{"formula": "gaseous Ge(vinyl)3", "case": "name: trivinylgermanium", "xc": "binary-encounter-Bethe (BEB) theory on G0W0 levels//ωB97X-D3(BJ)", "remark": "not checked against measurements", "electron-impact ionization rate coefficient (Maxwellian electrons, kT = 2 eV) [m³/s]": 1e-15, "electron-impact ionization rate coefficient (Maxwellian electrons, kT = 3 eV) [m³/s]": 6.2e-15, "electron-impact ionization rate coefficient (Maxwellian electrons, kT = 5 eV) [m³/s]": 3.4e-14, "electron-impact ionization rate coefficient (Maxwellian electrons, kT = 10 eV) [m³/s]": 1.5e-13}
{"formula": "gaseous Ga(NHMe)", "case": "name: (methylamido)gallium", "xc": "binary-encounter-Bethe (BEB) theory on Hartree-Fock orbitals with an ωB97M-V threshold", "remark": "not checked against measurements", "electron-impact ionization rate coefficient (Maxwellian electrons, kT = 2 eV) [m³/s]": 6.3e-16, "electron-impact ionization rate coefficient (Maxwellian electrons, kT = 3 eV) [m³/s]": 3.6e-15, "electron-impact ionization rate coefficient (Maxwellian electrons, kT = 5 eV) [m³/s]": 1.8e-14}
{"formula": "gaseous CoCp(NCMe)", "case": "name: (acetonitrile)(cyclopentadienyl)cobalt", "xc": "binary-encounter-Bethe (BEB) theory on Hartree-Fock orbitals with an ωB97M-V threshold", "remark": "not checked against measurements; a ground state's spin is unsure", "electron-impact ionization rate coefficient (Maxwellian electrons, kT = 2 eV) [m³/s]": 9e-16, "electron-impact ionization rate coefficient (Maxwellian electrons, kT = 3 eV) [m³/s]": 5.2e-15, "electron-impact ionization rate coefficient (Maxwellian electrons, kT = 5 eV) [m³/s]": 2.7e-14, "electron-impact ionization rate coefficient (Maxwellian electrons, kT = 10 eV) [m³/s]": 1.3e-13}
{"formula": "gaseous WCl3Br", "case": "name: bromotrichlorotungsten", "xc": "binary-encounter-Bethe (BEB) theory on G0W0 levels//ωB97X-D3(BJ)", "remark": "not checked against measurements", "electron-impact ionization rate coefficient (Maxwellian electrons, kT = 2 eV) [m³/s]": 5.8e-16, "electron-impact ionization rate coefficient (Maxwellian electrons, kT = 3 eV) [m³/s]": 4.6e-15, "electron-impact ionization rate coefficient (Maxwellian electrons, kT = 5 eV) [m³/s]": 2.9e-14, "electron-impact ionization rate coefficient (Maxwellian electrons, kT = 10 eV) [m³/s]": 1.5e-13}
{"formula": "gaseous TeMe(NHtBu)", "case": "name: (tert-butylamido)(methyl)tellurium", "xc": "binary-encounter-Bethe (BEB) theory on Hartree-Fock orbitals with an ωB97M-V threshold", "remark": "not checked against measurements", "electron-impact ionization rate coefficient (Maxwellian electrons, kT = 2 eV) [m³/s]": 1.1e-15, "electron-impact ionization rate coefficient (Maxwellian electrons, kT = 3 eV) [m³/s]": 6.5e-15, "electron-impact ionization rate coefficient (Maxwellian electrons, kT = 5 eV) [m³/s]": 3.4e-14, "electron-impact ionization rate coefficient (Maxwellian electrons, kT = 10 eV) [m³/s]": 1.6e-13}
{"formula": "gaseous VO(OMe)3", "case": "name: trimethoxooxovanadium", "xc": "binary-encounter-Bethe (BEB) theory on G0W0 levels//ωB97X-D3(BJ)", "remark": "not checked against measurements", "electron-impact ionization rate coefficient (Maxwellian electrons, kT = 2 eV) [m³/s]": 3e-16, "electron-impact ionization rate coefficient (Maxwellian electrons, kT = 3 eV) [m³/s]": 2.9e-15, "electron-impact ionization rate coefficient (Maxwellian electrons, kT = 5 eV) [m³/s]": 2.1e-14, "electron-impact ionization rate coefficient (Maxwellian electrons, kT = 10 eV) [m³/s]": 1.2e-13}
{"formula": "gaseous ZrH(iPr)3", "case": "name: hydridotriisopropylzirconium", "xc": "binary-encounter-Bethe (BEB) theory on G0W0 levels//ωB97X-D3(BJ)", "remark": "not checked against measurements", "electron-impact ionization rate coefficient (Maxwellian electrons, kT = 2 eV) [m³/s]": 1.6e-15, "electron-impact ionization rate coefficient (Maxwellian electrons, kT = 3 eV) [m³/s]": 1e-14, "electron-impact ionization rate coefficient (Maxwellian electrons, kT = 5 eV) [m³/s]": 5.7e-14, "electron-impact ionization rate coefficient (Maxwellian electrons, kT = 10 eV) [m³/s]": 2.6e-13}
{"formula": "gaseous CoH(CO)", "case": "name: carbonylhydridocobalt", "xc": "binary-encounter-Bethe (BEB) theory on G0W0 levels//ωB97X-D3(BJ)", "remark": "not checked against measurements", "electron-impact ionization rate coefficient (Maxwellian electrons, kT = 2 eV) [m³/s]": 3.2e-16, "electron-impact ionization rate coefficient (Maxwellian electrons, kT = 3 eV) [m³/s]": 2.2e-15, "electron-impact ionization rate coefficient (Maxwellian electrons, kT = 5 eV) [m³/s]": 1.2e-14, "electron-impact ionization rate coefficient (Maxwellian electrons, kT = 10 eV) [m³/s]": 5.4e-14}
{"formula": "gaseous BrO2", "case": "name: bromine dioxide", "xc": "binary-encounter-Bethe (BEB) theory on G0W0 levels//ωB97X-D3(BJ)", "remark": "not checked against measurements", "electron-impact ionization rate coefficient (Maxwellian electrons, kT = 2 eV) [m³/s]": 8.8e-17, "electron-impact ionization rate coefficient (Maxwellian electrons, kT = 3 eV) [m³/s]": 8.8e-16, "electron-impact ionization rate coefficient (Maxwellian electrons, kT = 5 eV) [m³/s]": 6.7e-15, "electron-impact ionization rate coefficient (Maxwellian electrons, kT = 10 eV) [m³/s]": 3.9e-14}
{"formula": "gaseous iPrCp", "case": "name: isopropylcyclopentadienyl radical", "xc": "binary-encounter-Bethe (BEB) theory on G0W0 levels//ωB97X-D3(BJ)", "remark": "not checked against measurements", "electron-impact ionization rate coefficient (Maxwellian electrons, kT = 2 eV) [m³/s]": 7.6e-16, "electron-impact ionization rate coefficient (Maxwellian electrons, kT = 3 eV) [m³/s]": 5.1e-15, "electron-impact ionization rate coefficient (Maxwellian electrons, kT = 5 eV) [m³/s]": 3e-14, "electron-impact ionization rate coefficient (Maxwellian electrons, kT = 10 eV) [m³/s]": 1.5e-13}
{"formula": "gaseous BeMe2", "case": "name: dimethylberyllium", "xc": "binary-encounter-Bethe (BEB) theory on G0W0 levels//ωB97X-D3(BJ)", "remark": "not checked against measurements", "electron-impact ionization rate coefficient (Maxwellian electrons, kT = 2 eV) [m³/s]": 1.6e-16, "electron-impact ionization rate coefficient (Maxwellian electrons, kT = 3 eV) [m³/s]": 1.6e-15, "electron-impact ionization rate coefficient (Maxwellian electrons, kT = 5 eV) [m³/s]": 1.1e-14, "electron-impact ionization rate coefficient (Maxwellian electrons, kT = 10 eV) [m³/s]": 6.1e-14}
{"formula": "gaseous Hf(SMe)4", "case": "name: tetrakis(methanethiolato)hafnium", "xc": "binary-encounter-Bethe (BEB) theory on G0W0 levels//ωB97X-D3(BJ)", "remark": "not checked against measurements", "electron-impact ionization rate coefficient (Maxwellian electrons, kT = 2 eV) [m³/s]": 1.6e-15, "electron-impact ionization rate coefficient (Maxwellian electrons, kT = 3 eV) [m³/s]": 1.1e-14, "electron-impact ionization rate coefficient (Maxwellian electrons, kT = 5 eV) [m³/s]": 6.1e-14, "electron-impact ionization rate coefficient (Maxwellian electrons, kT = 10 eV) [m³/s]": 2.8e-13}